Simulation summary

Formula & Case & Theory & Remark & Result \\
\hline
lanthanum and tungsten co-doped HfO$_2$, monoclinic P21/c polymorph, 6.25% and 3.12% of cation sites respectively & fully relaxed, single Hf$_{29}$La$_2$WO$_{64}$ SQS & DFT-HSE06 & not checked against measurements & computed VBM–CBM gap (counting any defect levels) 4.1 eV \\
a Si dangling bond (backed by three C) near the interface of Al2O3 on 4H-SiC(0001) & 0.8 Å into the 4H-SiC from interface 1, the Si face, (0001), of 4H-SiC against Al2O3, total charge 0, reaction: Si• + HCl → Si-Cl + H & DFT-r2SCAN & one path at one site in one model; the path dips below its end; not checked against measurements & relative energy of the final state (zero: separated neutral dangling bond and HCl gas molecule) 0.20 eV \\